Simulation summary

compound	system	method	remark	area share of the (110) faces [%]	area share of the (111) faces [%]	area share of the (100) faces [%]	area share of the (001) faces [%]	area share of the (010) faces [%]	area share of the (011) faces [%]
Wulff shape of non-polar orthorhombic (Pbcn) HfO2	bare, built from the faces (001), (010), (011), (100), (101), (110), (111)	r2SCAN+rVV10	not checked against measurements	14	60	0.0	7	12	3